Calculations on FeOsAu$_{3}$Al$_{3}$ in P4mm, no. 99 with DFT (r2SCAN) yield a volume of 14.8 Å³/atom.

With rev-vdW-DF2, we obtain for CuGaCl$_{4}$ in P-42c, no. 112 a magnetic moment of 0.00 μB/atom.

With DFT (r2SCAN), we obtain for Ra$_{2}$BiF$_{7}$ in Cm, no. 8 a static dielectric constant of 12.5.

With r2SCAN+rVV10, for the best-conducting or the mean polarisation, we obtain for Ni$_{6}$SnSe$_{2}$ in I-4m2, no. 119 (remark: above a zero of ε1 at 3.40 eV that is too damped to count) an energy of the lowest plasmon for the best-conducting or the mean polarisation of 18.12 eV.

Calculations on In2PSBr in P3m1 with hybrid DFT (HSE06) yield a calculated band gap of 1.24 eV.

Calculations on LiAuSn in Pnma, no. 62 with a learned potential, quasi-harmonic to first order, on a structure that the potential relaxed and DFT didn't yield a mean linear thermal expansion at 300 K by a learned potential of 23.1 10⁻⁶/K, a mean Grüneisen parameter at 300 K by a learned potential of 2.13, a thermal pressure coefficient at 300 K by a learned potential of 4.39 MPa/K, a thermal expansion along a at 300 K by a learned potential of 35.7 10⁻⁶/K, a thermal expansion along b at 300 K by a learned potential of 2.0 10⁻⁶/K and a thermal expansion along c at 300 K by a learned potential of 31.5 10⁻⁶/K.

Calculations on MgCu4Sn-type PrMgNi$_{4}$ with DFT (r2SCAN) yield a formation energy of -0.25 eV/atom.

With DFT (r2SCAN), we obtain for lanthanum orthotantalate (LaTaO$_{4}$) in Cmc2$_{1}$, no. 36 a magnetic moment of 0.00 μB/atom.

With DFT (r2SCAN), we obtain for ThPt$_{2}$Si$_{2}$ in P4/nmm, no. 129 a bulk modulus of 181 GPa.

Calculations on PdSeS in Pca2$_{1}$, no. 29 with DFT (r2SCAN) yield a density of 5.55 g/cm³, an energy above competing phases of 11 meV/atom and a cohesive energy of 3.52 eV/atom.

With DFT (r2SCAN), we obtain for ThSn in Fm-3m, no. 225 a volume of 33.1 Å³/atom.

Calculations on moissanite-6H (carborundum) with hybrid DFT (HSE06) yield a calculated band gap of 2.91 eV. Measurements on it find a band gap of 2.9 eV (6H).

Calculations on KBSe$_{2}$ in C2/m, no. 12 (element: K) with a learned potential, harmonic, on a structure that the potential relaxed and DFT didn't yield a lowest optical phonon at Γ (negative if imaginary) by a learned potential of 32 cm⁻¹, a highest phonon at Γ without the LO shift by a learned potential of 727 cm⁻¹, a lowest phonon among the waves that double the cell (negative if imaginary) by a learned potential of -19 cm⁻¹ and a top of the phonon spectrum by a learned potential of 741 cm⁻¹.

Calculations on Li2Ti3CuBi3 in P63/mcm with a learned potential, quasi-harmonic to first order, on a structure that the potential relaxed and DFT didn't yield a mean linear thermal expansion at 300 K by a learned potential of 15.4 10⁻⁶/K, a mean Grüneisen parameter at 300 K by a learned potential of 1.63, a thermal pressure coefficient at 300 K by a learned potential of 3.29 MPa/K, a thermal expansion along a at 300 K by a learned potential of 13.7 10⁻⁶/K, a thermal expansion along b at 300 K by a learned potential of 13.7 10⁻⁶/K and a thermal expansion along c at 300 K by a learned potential of 18.8 10⁻⁶/K.

Calculations on PdBrF in P3m1, no. 156 with r2SCAN+rVV10 yield a formation energy of -0.88 eV/atom.

Calculations on lithium niobate-type magnesium metagermanate with the Bethe-Salpeter equation (on r2SCAN's bands) yield a binding energy of the lowest singlet exciton by the Bethe-Salpeter equation of 0.366 eV, a height of the first bright exciton above the lowest singlet of 0.000 meV, a total oscillator strength of the first bright exciton of 0.85 per nm³ and a height of the lowest singlet exciton above the lowest triplet of 50.8 meV.